t-phase HfO₂ (space group P42/nmc), 0% biaxial strain relative to the polar phase's (111) plane, lowest-energy orientation for this phase
functional: r²SCAN+rVV10
mean Bader charge of Hf: 2.74 e
mean Bader charge of O: -1.37 e